Ba2ScFeO6 (P4/mmm, #123), spins parallel
functional: BLYP
maximum site-projected spin moment: 2.618 μB

Cd3ZnSe4 (P-43m), on the lattice of Cd3ZnS4
functional: GW (G₀W₀@HSE06)
calculated band gap: 2.4 eV

Rh4CuAl5 (P4/mmm, #123), +1.2% biaxial strain in the (001) plane
functional: SOGGA11
remark: doubtful
D(E) averaged from about 0.2 eV below to about 0.2 eV above EF: 0.313 states/eV per atom

Al4N2AsSb (P-4m2)
functional: hybrid DFT (HSE06)
D(E) averaged from about 0.2 eV below to about 0.2 eV above EF: 0.160 states/eV per atom

FeCoRuGe (P3m1), P3m1 order with 33% unlike pairs
functional: HISS
calculated band gap: 0.0 eV

CuAl3As2S2 (P-4m2, #115)
functional: DFT-LDA
hole effective mass mh* harmonically averaged over directions: 0.418 m_e

NbI5 (P-1, #2), at 6 GPa
functional: HSE06+D3(BJ)
remark: doubtful
effective mass of electrons: 1.30 m_e

HfSnS3Te (P3m1, #156)
functional: PET-OMat-S (machine-learned potential)
remark: doubtful: it includes the strain energy of another functional's geometry
formation enthalpy: -0.8 eV per atom

CoCu3Sn4 (P4/mmm, #123)
functional: MACE-MPA-0 (machine-learned potential)
remark: doubtful: it relaxed to a cell whose proportions differ from the given one's by over 8%; without LO-TO splitting
highest optical phonon frequency at Γ: 148 cm^-1

VPtS4 (P2/m, #10)
functional: vdW-DF-C09
magnetization M: 0.2 μ_B/atom

Hf3Zr3RuSb2 (P-62m, #189)
functional: PET-MAD-S 1.6 (machine-learned potential)
remark: without LO-TO splitting
highest optical phonon frequency at Γ: 189 cm^-1

Rh4Fe (R-3m, #166)
functional: DFT (PBEsol)
bulk modulus B: 264 GPa

AlBiSe (Pnma, #62)
functional: DFT (PBEsol)
strong-absorption onset (α = 10 μm⁻¹): 1.479 eV
spectral reflectance at 589 nm: 45.25 %
193 nm refractive index: 1.248
extinction coefficient κ (λ = 193 nm): 2.115

C3H2F6O4S2 (P21, #4), at 4 GPa
functional: PBEsol+D3(BJ)
calculated band gap: 5.4 eV

Ca2CoOsO6 (I4/m, #87)
functional: AM05
remark: doubtful: it includes the strain energy of another functional's geometry
formation enthalpy: -1.7 eV per atom

C8H8O2Te2 (P-1, #2)
functional: r2SCAN+D3(BJ)
calculated min. direct gap: 0.576 eV

Co3Sn2 (P4/mmm)
functional: DFT (PBEsol)
maximum site-projected spin moment: 1.633 μB

Sc2AuAg (Pmma)
functional: PET-OMAD-S (machine-learned potential)
formation enthalpy: -0.5 eV per atom

SrCaSiO4 (Cmcm)
functional: hybrid DFT (HSE06)
calculated band gap: 6.0 eV

YS2 (C2/m)
functional: WC
formation enthalpy: -1.8 eV per atom

LaHI2 (R3m)
functional: rVV10+SOC
remark: doubtful
effective mass of electrons: 1.69 m_e

Pb3ZnS4 (Pmm2, #25)
functional: DFT (PBEsol)
formation enthalpy: -0.5 eV per atom

Mn5Co3B8 (Cm)
functional: DFT (PBEsol)
calculated band gap: 0.0 eV

CH7Ga3O (P-1, #2), at 1.5 GPa
functional: rMGGAC
calculated band gap: 2.8 eV

HfFeAl5 (P4/mmm, #123), -3.6% biaxial strain in the (110) plane
functional: rVV10
remark: doubtful: the average over energy may be far from the value at the Fermi level itself, and can even change the other way
D(E) averaged from about 0.2 eV below to about 0.2 eV above EF: 0.377 states/eV per atom

SrCaNi4F12 (C2/m), +2% biaxial strain in the (001) plane
functional: HLE16
maximum site-projected spin moment: 1.637 μB

Co5CuIn6 (Cmmm)
functional: TM
magnetization M: 0.3 μ_B/atom

Nb2MoTe6 (C2/m, #12)
functional: rev-vdW-DF2
remark: doubtful
D(E) averaged from about 0.2 eV below to about 0.2 eV above EF: 0.359 states/eV per atom

RhPdO2 delafossite, -2.4% uniaxial strain along [0001]
functional: WC
D(E) averaged from about 0.2 eV below to about 0.2 eV above EF: 0.181 states/eV per atom
average Fermi velocity: 4.896 10⁵ m/s

NiCo4Pd (P3m1, #156)
functional: DFT (r2SCAN)
magnetization M: 1.4 μ_B/atom

Y4TiSb5 (I4/m, #87)
functional: MACE-MPA-0 (machine-learned potential)
bulk modulus B: 61 GPa

TlPbI3 (Cmcm, #63), +3.6% biaxial strain in the (001) plane, other dimensions held
functional: LAK
remark: doubtful
hole effective mass mh* harmonically averaged over directions: 0.872 m_e